Computed values

HSE06+D3(BJ) gives (V_O + H) near the interface of monolayer MoS2 with an overlying amorphous HfO2 film (1.1 Å deep in a-HfO2, measured from interface 1) (remark: one site in one model; shallow levels aren't counted; the passivant doesn't stay bonded at the defect; includes a wider rearrangement of the stack) a stable charge state across the band gap of monolayer MoS2 of 3 e.